Simulation summary

Bi2Se3 (P-3m1); DFT (LDA); E<sub>form</sub> -0.3 eV atom⁻¹; vs experimental value: Bi2Se3 (R-3m): formation enthalpy -139.95 kJ/mol
A15 PbV<sub>3</sub>; BLYP; E<sub>form</sub> 0.4 eV atom⁻¹
Ga2Al3Se8 (C2/m); DFT-r2SCAN; E<sub>form</sub> -0.8 eV atom⁻¹
CuTaHf (P4/mmm); PET-OMat-S (machine-learned potential); E<sub>form</sub> 0.0 eV atom⁻¹
HfCoGa5 (P4/mmm); DFT-HSE06; E<sub>form</sub> -0.3 eV atom⁻¹
Sr2AgAuCo2Si4 (C222); DFT-PBEsol; E<sub>form</sub> -0.4 eV atom⁻¹
In<sub>6</sub>Te<sub>3</sub>SeS<sub>2</sub> (P1); HSE06+D3(BJ); E<sub>form</sub> -0.5 eV atom⁻¹
MoTa<sub>2</sub>AsP<sub>2</sub> (Amm2); DFT-HSE06 (remark: doubtful: it includes the strain energy of another functional's geometry); E<sub>form</sub> -0.8 eV atom⁻¹
CaBa<sub>3</sub>S<sub>4</sub> (P4/mmm); RPA@r2SCAN; E<sub>form</sub> -2.4 eV atom⁻¹
Ga<sub>3</sub>AlN<sub>4</sub> (Pm-3m); RPA@r2SCAN; E<sub>form</sub> -0.5 eV atom⁻¹
HgCdZnO<sub>3</sub> (P1); MACE-MPA-0+D3(BJ) (machine-learned potential); E<sub>form</sub> -1.0 eV atom⁻¹
AlGaNP (Pmn2<sub>1</sub>); vdW-DF3-opt2 (remark: doubtful: it includes the strain energy of another functional's geometry); E<sub>form</sub> -0.5 eV atom⁻¹